First-principles data

According to r2SCAN, V6CoAs in Pm-3 has a L* value of 84, a CIELAB a* of -1, a b* (CIELAB color) of 2 and a chroma in the CIE L*a*b* colour space of 2.
According to r²SCAN+rVV10, ordered Ga0.5Al0.5Bi in I-42d, No. 122 has a L* value of 69, a CIELAB a* of 5, a b* (CIELAB color) of 0.00 and a chroma in the CIE L*a*b* colour space of 5.
At the r2SCAN level, Y2PdIn in P4/mmm shows a L* value of 76, a CIELAB a* of 0.00, a b* (CIELAB color) of 5 and a chroma in the CIE L*a*b* colour space of 5.
According to r2SCAN, Ta3Rh2Pt3 in Immm has a L* value of 81, a CIELAB a* of 0.00, a b* (CIELAB color) of 2 and a chroma in the CIE L*a*b* colour space of 2.
According to r2SCAN, ZnPtMgY in F-43m, No. 216 has a L* value of 74, a CIELAB a* of 16, a b* (CIELAB color) of 22 and a chroma in the CIE L*a*b* colour space of 27.
At the r2SCAN level, Ti3AuZn2 in P4/mmm shows a L* value of 76, a CIELAB a* of 1, a b* (CIELAB color) of 0.00 and a chroma in the CIE L*a*b* colour space of 1.
According to r2SCAN, RuZnBa2O6 in Fm-3m, No. 225 has a L* value of 58, a CIELAB a* of 12, a b* (CIELAB color) of 1 and a chroma in the CIE L*a*b* colour space of 12.
According to r2SCAN, GaPd4Sc in C2/m, No. 12 has a L* value of 77, a CIELAB a* of 0.00, a b* (CIELAB color) of 4 and a chroma in the CIE L*a*b* colour space of 4.
At the r2SCAN level, Ga3Pt4La2Si in P-4m2, No. 115 shows a L* value of 75, a CIELAB a* of 7, a b* (CIELAB color) of 1 and a chroma in the CIE L*a*b* colour space of 7.
According to r²SCAN+rVV10, SrZn in P63/mmc has a L* value of 86, a CIELAB a* of 2, a b* (CIELAB color) of 6 and a chroma in the CIE L*a*b* colour space of 6.
At the r2SCAN level, TmTl in Pm-3m shows a L* value of 84, a CIELAB a* of -1, a b* (CIELAB color) of -3 and a chroma in the CIE L*a*b* colour space of 3.
At the r2SCAN level, NiBa3C4 in C2/m, No. 12 shows a L* value of 64, a CIELAB a* of -9, a b* (CIELAB color) of 10 and a chroma in the CIE L*a*b* colour space of 13.
According to r2SCAN, PtIrRhTi in Pmmm, No. 47 has a L* value of 84, a CIELAB a* of 2, a b* (CIELAB color) of -3 and a chroma in the CIE L*a*b* colour space of 3.
At the r2SCAN level, Mg3Ag in Pmmn shows a L* value of 92, a CIELAB a* of 1, a b* (CIELAB color) of -1 and a chroma in the CIE L*a*b* colour space of 2.
At the r2SCAN level, Ru2SmSi2 in I4/mmm, No. 139 shows a L* value of 74, a CIELAB a* of -4, a b* (CIELAB color) of 10 and a chroma in the CIE L*a*b* colour space of 10.
At the r2SCAN level, Ga4PtRh3Sr2 in P-4m2, No. 115 shows a L* value of 81, a CIELAB a* of 3, a b* (CIELAB color) of 5 and a chroma in the CIE L*a*b* colour space of 6.
According to r2SCAN, AlAu4 in P2_13, No. 198 has a L* value of 86, a CIELAB a* of 0.00, a b* (CIELAB color) of 2 and a chroma in the CIE L*a*b* colour space of 2.
At the r2SCAN level, Ga7AuY2 in P4mm, No. 99 shows a L* value of 84, a CIELAB a* of 1, a b* (CIELAB color) of 2 and a chroma in the CIE L*a*b* colour space of 2.
At the r2SCAN level, NiTiP in P-62m, No. 189 shows a L* value of 74, a CIELAB a* of 1, a b* (CIELAB color) of -4 and a chroma in the CIE L*a*b* colour space of 4.
At the r²SCAN+rVV10 level, rhombohedral As shows a L* value of 77, a CIELAB a* of -1, a b* (CIELAB color) of -1 and a chroma in the CIE L*a*b* colour space of 1.
According to r2SCAN, Sc3NiPt2Sn3 in P-62m has a L* value of 75, a CIELAB a* of -1, a b* (CIELAB color) of 1 and a chroma in the CIE L*a*b* colour space of 1.
At the r2SCAN level, SnInAu6 in I4/mmm, No. 139 shows a L* value of 86, a CIELAB a* of 3, a b* (CIELAB color) of 5 and a chroma in the CIE L*a*b* colour space of 6.
At the r2SCAN level, ordered Ba0.5Sr0.5Zn2 in Immm, No. 71 shows a L* value of 85, a CIELAB a* of -5, a b* (CIELAB color) of 11 and a chroma in the CIE L*a*b* colour space of 12.
According to r2SCAN, Al4Ga3Sr2Si in P-4m2, No. 115 has a L* value of 81, a CIELAB a* of 0.00, a b* (CIELAB color) of -3 and a chroma in the CIE L*a*b* colour space of 3.
According to r2SCAN, PtIrSi2 in Pmc2_1, No. 26 has a L* value of 70, a CIELAB a* of 0.00, a b* (CIELAB color) of -3 and a chroma in the CIE L*a*b* colour space of 3.
According to r2SCAN, SnPt12Mg3 in P4/mmm, No. 123 has a L* value of 84, a CIELAB a* of 0.00, a b* (CIELAB color) of 0.00 and a chroma in the CIE L*a*b* colour space of 1.
At the r2SCAN level, Mg8CuGa2 in C2/m shows a L* value of 90, a CIELAB a* of 0.00, a b* (CIELAB color) of -2 and a chroma in the CIE L*a*b* colour space of 2.
According to r²SCAN+rVV10, HgAsP in P-1, No. 2 has a L* value of 71, a CIELAB a* of 0.00, a b* (CIELAB color) of -6 and a chroma in the CIE L*a*b* colour space of 6.
At the r²SCAN+rVV10 level, GaLa2CaN in P4/mmm, No. 123 shows a L* value of 75, a CIELAB a* of 0.00, a b* (CIELAB color) of 3 and a chroma in the CIE L*a*b* colour space of 3.
At the r2SCAN level, Rh2CrGa in Fm-3m shows a L* value of 80, a CIELAB a* of 1, a b* (CIELAB color) of 5 and a chroma in the CIE L*a*b* colour space of 5.
According to r2SCAN, Ru2NbSc in Fm-3m, No. 225 has a L* value of 79, a CIELAB a* of 2, a b* (CIELAB color) of 0.00 and a chroma in the CIE L*a*b* colour space of 2.
At the r2SCAN level, AlAg4Ba in P-6m2, No. 187 shows a L* value of 88, a CIELAB a* of -4, a b* (CIELAB color) of 24 and a chroma in the CIE L*a*b* colour space of 24.